Simulation summary

W2Fe3P (space group P63/mmc) / r2SCAN / D(E) averaged from about 0.4 eV below to about 0.4 eV above EF 0.804 states/eV per atom / DOS spin polarization near EF -17.38 % / largest local magnetic moment (spin contribution) 2.142 μ_B
LaAuS2 (space group Pbcm), neutral Cu interstitial, 32-atom cell, from the pure elements / MS1 (remark: doubtful: it includes the strain energy of another functional's geometry) / formation energy 1.70 eV
SrCaZnPAs (space group Cmc21), In dopant on a Zn site (In_Zn), substituted fraction x = 1/6 / r2SCAN+rVV10 (remark: doubtful: it includes the strain energy of another functional's geometry) / ΔE_sub 1.28 eV
ZrGeSSe3 (space group Cmc21), Sc dopant on a Zr site (Sc_Zr), substituted fraction x = 1/6 / r2SCAN+rVV10 / calculated largest eigenvalue gap in the neighborhood of the Fermi level 0.690 eV / calculated electronic gap between occupied and empty levels 0.000 eV
FrLiAg2S2 (space group C2/m) / WC / calculated bandgap 2.22 eV
Ag2GeTe3(0 1 0) slab (space group Cmc21), 7.6 Å thick film / HSE06 / E_vac − E_VBM 5.57 eV
Sc2Zr2N3, (001)-oriented film, thickness ≈ 11 Å, indices referred to the ordered cell, Ti substituted for the outermost Zr / r2SCAN / work function φ 3.37 eV
La3Pt4Ge2(0 1 0) slab (space group C2/m), 4.3 Å thick film / HSE06 / D(E) averaged from about 0.2 eV below to about 0.2 eV above EF 0.469 states/eV per atom
Mg2HgZnSe4(1 0 0) slab (space group I-42m), 11.9 Å thick film / r2SCAN / E_vac − E_CBM 4.24 eV
Ag2SnSe3 (space group Fdd2) / HSE06 / calculated largest eigenvalue gap in the neighborhood of the Fermi level 0.379 eV / calculated electronic gap between occupied and empty levels 0.293 eV; vs experimental value: Ag2SnSe3 (phase not stated): band gap 0.81 eV (293 K, photoelectric measurements)
CoNi3Cu2(1 1 0) slab (space group P4mm), 5.2 Å thick film / PBEsol / work function φ 4.95 eV
NbRu5Al4 (space group P4/mmm), (110) surface, 8.6 Å film / PBEsol / work function φ 4.76 eV
NbW2 (space group Fd-3m), Y dopant on a Nb site (Y_Nb), substituted fraction x = 1/8 / WC / D(E) averaged from about 0.4 eV below to about 0.4 eV above EF 0.846 states/eV per atom
Sc2Rh3Sn2 (space group R3m), Si dopant on a Sn site (Si_Sn) (11-fold site), substituted fraction x = 1/8 / TM (remark: doubtful: it includes the strain energy of another functional's geometry) / ΔE_sub 0.39 eV
CaAu2In (space group Fm-3m), Hg substituting for Au, 1 in 16 / PBEsol / D(E) averaged from about 0.4 eV below to about 0.4 eV above EF 0.368 states/eV per atom
TiTaW2 (space group P4mm), neutral Ti monovacancy (V_Ti), 32 atoms per supercell, pure elements as reference / r2SCAN+SOC (remark: doubtful: it includes the strain energy of another functional's geometry) / formation energy 3.61 eV